{"formula": "methylated amorphous SiO2 (a model of SiOCH), with 2.8 Si-CH3 and 1.4 OH per nm², carrying the product of Ru(chd)(CO)3 → Ru(chd)(CO)2* + CO", "case": "reaction Ru(chd)(CO)2* + H2 → Ru(chd)(CO)(H2)* + CO, 1.45 nm² cell", "xc": "r2SCAN+rVV10", "remark": "not checked against measurements; an approximate top, which may be no true saddle; an unconfirmed saddle; one patch of a glass that a learned potential made; the slab may have a lower form", "activation energy from the adsorbed state [eV]": 1.41, "E_TS relative to the separated reactants [eV]": 1.33}
{"formula": "amorphous InGaZnO4 (cooled at 270 K/ps)", "case": "In atom (bonded to 6 O at 2.09 to 2.35 Å), defect-free, quenched sample 6", "xc": "r2SCAN with semicore states", "remark": "such values missed their lab check, which had only other elements; a learned potential made the glass", "¹¹⁵In NQCC (C_Q) [MHz]": 231}
{"formula": "amorphous WO3 with 4.1 OH per nm² (a model of tungsten's native oxide)", "case": "reaction C4H9S* + H2 → BuSH + H* at a full inhibitor layer of butanethiol (bound by BuSH + OH* → C4H9S* + H2O; 4.1 per nm²), 1.46 nm² cell, gas at 10 Pa", "xc": "transition-state theory on HSE06-D3(BJ)//r2SCAN+rVV10", "remark": "r2SCAN+rVV10 missed its lab check on layers' densities and losses; one patch of a glass that a learned potential made", "log k_b (base 10, backward reaction, s⁻¹) at 250 °C": 6.0, "log10 of the rate coefficient for desorption of the gaseous product in s⁻¹ at 250 °C": 12.8, "log10 of the probability of reaction per gas-surface collision at 250 °C": -15.6}
{"formula": "a free-standing (111) film of 8 cation layers cut from polar orthorhombic (Pca21) HfO2", "case": "polar axis c, in-plane lattice relaxed, with areas as cut, bare", "xc": "r2SCAN+rVV10", "remark": "not checked against measurements", "interplanar spacing of cation planes 1 and 2, indexed from the surface the polarization points toward [Å]": 2.962, "interplanar spacing of cation planes 2 and 3, indexed from the surface the polarization points toward [Å]": 2.975, "interplanar spacing of cation planes 3 and 4, indexed from the surface the polarization points toward [Å]": 2.976, "interplanar spacing of cation planes 4 and 5, indexed from the surface the polarization points toward [Å]": 2.976, "interplanar spacing of cation planes 5 and 6, indexed from the surface the polarization points toward [Å]": 2.975, "interplanar spacing of cation planes 6 and 7, indexed from the surface the polarization points toward [Å]": 2.976}